Computed values

Formula  System  Functional  Remark  Shear domain wall width (Frenkel-Kontorova model) [nm]
bilayer of PtSSe (S-Pt-Se from the bottom) on PtSSe (Se-Pt-S from the bottom) sliding from AcB CaB to AcB AbC stacking  site letters run upward through the stack, cations lowercase and anions uppercase  r2SCAN+rVV10  this method missed its lab check  3.03
a parallel bilayer of WSi2N4 sliding from AbBcBbA BcCaCcB to AbBcBbA CaAbAaC stacking  under a vertical pressure of 8 GPa, sites lettered from the bottom, anions in capitals  optB86b-vdW  the same calculation in r2SCAN+rVV10 missed its lab check  4.07